DFT results

Task: estimate the r2SCAN+rVV10//rev-vdW-DF2 result for the reaction Ir(EtCp)(cod)* → Ir(EtCp)* + cod* on Ir(211) (cod: 1,5-cyclooctadiene) (remark: this method puts whole depositions too far uphill).
Answer: reaction energy for separately adsorbed reactants and products -1.68 eV

Task: estimate the rev-vdW-DF2 result for BO* dissociation to B* and O* on the Ni/Si-terminated NiSi(111) surface (remark: not checked against measurements).
Answer: reaction energy for separately adsorbed reactants and products 0.02 eV

Q: What does r2SCAN+rVV10 give for the reaction O-H* + HfCl4 → O-HfCl3* + HCl at a full inhibitor layer of aniline (bound by aniline + OH* → C6H6N* + H2O; 4.3 per nm²), less one molecule per cell, on amorphous InGaZnO4 with 6.9×10¹⁴ OH/cm² (1.16 nm² periodic slab model) (remark: not checked against measurements; one patch of a glass that a learned potential made; the slab has a lower form)?
A: The overall reaction energy, separated reactants to separated products is -0.30 eV.

Task: estimate the rev-vdW-DF2 on r2SCAN+rVV10 geometries result for the reaction Si-N + HF → Si-F + H-N of one molecule with one Si-N bond in Si2N2O glass (3 typical bonds, averaged) (remark: the same calculation in r2SCAN+rVV10 missed its lab check on reaction energies; a learned potential made the glass; many such bonds gave no path; at some sites the attacked bond doesn't fully break).
Answer: energy of reaction from the separated gas molecule and glass, negative when energetically favored 0.40 eV

Task: estimate the rev-vdW-DF2//r2SCAN+rVV10 result for the reaction O-H* + Hf(NMe2)4 → O-Hf(NMe2)3* + HNMe2 (Hf(NMe2)4 = tetrakis(dimethylamido)hafnium) at a full inhibitor layer of trimethoxy(propyl)silane (bound by Si(nPr)(OMe)3 + H* → SiC5H13O2* + CH4O; 1.8 per nm²), less one molecule per cell, on O-covered TiN(111) (1 ML O in the sites the next N layer would occupy), 1/3 of the O carrying H (1.62 nm² periodic slab model) (remark: not checked against measurements; other bonds change too).
Answer: overall reaction energy, separated reactants to separated products -3.12 eV

Task: estimate the r2SCAN+rVV10//rev-vdW-DF2 result for bond scission in adsorbed SiBr2Cl2 yielding SiBr2Cl* + Cl* on the Si/Ti-terminated (131) plane of the C54 polymorph of TiSi2 (Miller indices for a < b < c) (remark: not checked against measurements).
Answer: reaction energy for separately adsorbed reactants and products -2.71 eV

Q: What does rev-vdW-DF2//r2SCAN+rVV10 give for the etch step *RhCl + *Cl → RhCl2(g) (the Rh is an adatom, and takes Cl from the terrace) on Rh(111) with a terrace Cl density of 6.0 per nm² (in-plane supercell area: 0.99 nm2) (remark: not checked against measurements; another form of the site takes a further ligand with no barrier; its electronic state is in doubt; other bonds change too; r2SCAN+rVV10's magnetism here may be an artefact; the open-shell product is less sure)?
A: The ΔE_r for forming the separated products is 3.08 eV.

Q: What does rev-vdW-DF2//r2SCAN+rVV10 give for the etch step *Ni + *Cl → NiCl(g) (the Ni is an adatom, and takes Cl from the terrace) on NiAl(110) surface carrying 1.1 Cl atoms per nm² on its terrace (in-plane supercell area: 0.92 nm2) (remark: not checked against measurements; another form of the site takes a further ligand with no barrier)?
A: The reaction energy excluding product desorption is -0.45 eV.

Task: estimate the PBE0-D3(BJ) on r2SCAN+rVV10 geometries result for the reaction Al-O + NH3 → Al-NH2 + H-O of one molecule with one Al-O bond in HfAl2O5 glass (local environment of one typical 1.79 Å bond: 4 O around the attacked Al, 1 Al and 2 Hf around the leaving O, whose remaining bonds make 120° and 128° with that bond) (remark: the same calculation in r2SCAN+rVV10 missed its lab check on reaction energies; a learned potential made the glass; other bonds change too; the search is unsure in glasses with a metal; the attacked bond doesn't fully break).
Answer: energy of reaction from the separated gas molecule and glass, negative when energetically favored 1.28 eV

Q: What does RPBE//rev-vdW-DF2 give for the reaction SiCH3(a) → CH3(a) + Si(a) on NiSi2(111) (Si termination) (remark: not checked against measurements)?
A: The reaction energy for separately adsorbed reactants and products is -0.39 eV.

Task: estimate the r2SCAN+rVV10//rev-vdW-DF2 result for the reaction CH3CH* + O* → CH3C* + OH* on Ni(111) (remark: not checked against measurements).
Answer: reaction energy for separately adsorbed reactants and products -0.49 eV

Task: estimate the r2SCAN+rVV10//rev-vdW-DF2 result for the reaction MoO2(CH3)I* + H* → MoO2I* + CH4* on Mo(110) (remark: this method puts whole depositions too far uphill; a bond is so stretched that an adsorbate may be little more than its pieces).
Answer: reaction energy for separately adsorbed reactants and products 0.36 eV

Q: What does rev-vdW-DF2 give for the reaction of adsorbed NH3 with adsorbed O to give adsorbed NH2 and OH on silicon-terminated IrSi(011) (lattice constants b < a < c) (remark: not checked against measurements)?
A: The reaction energy for separately adsorbed reactants and products is -1.09 eV.

Task: estimate the ωB97M-V//r2SCAN+rVV10 result for the reaction O-[C3H9Si]* + HfCpCl3 → O-Hf(C5H5)Cl2* + [C3H9Si]Cl (HfCpCl3 = trichloro(cyclopentadienyl)hafnium) at a full inhibitor layer of (dimethylamino)trimethylsilane (bound by SiMe3(NMe2) + H* → SiC3H9* + C2H7N; 2.5 per nm²) on amorphous HfO2 with 6.7×10¹⁴ OH/cm² (1.19 nm² periodic slab model) (remark: not checked against measurements; one patch of a glass that a learned potential made).
Answer: overall reaction energy, separated reactants to separated products 0.36 eV

Task: estimate the rev-vdW-DF2 result for bond cleavage in MoO(NH)(OH)Cl* yielding Mo(NH)(OH)Cl* and O* on the Mo/N-terminated (001) facet of β-phase Mo2N (remark: this method puts whole depositions too far uphill).
Answer: reaction energy for separately adsorbed reactants and products 0.95 eV

Task: estimate the r2SCAN+rVV10 result for the reaction Se-Se + HF → Se-F + H-Se of one molecule with one Se-Se bond in GeSe2 glass (at one 2.31 Å bond picked as typical, with the attacked Se bonded to 1 Se and 1 Ge, and the leaving Se to 1 Se and 1 Ge at an angle of 100° to the bond) (remark: this method missed its lab check on reaction energies; a learned potential made the glass; the attacked bond doesn't fully break).
Answer: energy of reaction from the separated gas molecule and glass, negative when energetically favored 1.71 eV